First-principles data

the aqueous conversion of C6H8O7 (singlet, protonated at alcohol O and carboxyl O ×3) to C6H8O7 (singlet, closed by a hydrogen bond from an acidic OH to another of its oxygens, protonated at alcohol O and carboxyl O ×3) (ligand, in any protonation state: citrate) was studied in ωB97M-V/SMD//B3LYP-D4 with 12 explicit outer waters and a learned potential's vibrations (remark: not checked against measurements; unsure by about 10 kJ/mol), where its standard ΔG at 25 °C equals 3.0 kJ/mol.
the aqueous conversion of [Ge(C2O4)(OH)2(H2O)2] (octahedral, singlet, ligand bound by 2 carboxyl O) to [Ge(C2O4)(OH)2(H2O)] (trigonal bipyramidal, singlet, ligand bound by 2 carboxyl O) (balanced by liquid water; ligand, in any protonation state: oxalate) was studied in r²SCAN-D4/SMD//B3LYP-D4 with no outer waters (remark: not checked against measurements), where its standard ΔG at 25 °C equals -8.1 kJ/mol.
the aqueous conversion of [CeF(OH)(H2O)6]²⁺ (square antiprismatic, singlet) to [CeF(OH)(H2O)7]²⁺ (tricapped trigonal prismatic, singlet) (balanced by liquid water) was studied in PBE0-D3(BJ)/SMD//B3LYP-D4 with no outer waters (remark: not checked against measurements), where its standard ΔG at 25 °C equals 20.9 kJ/mol.
Within ωB97M-V/SMD//B3LYP-D4 with no outer waters, the aqueous conversion of [Mn(OH)2(H2O)3] (distorted trigonal bipyramidal, sextet) to [Mn(OH)2(H2O)2] (tetrahedral, sextet) (balanced by liquid water) (remark: not checked against measurements) is found to have a standard ΔG at 25 °C of 4.4 kJ/mol.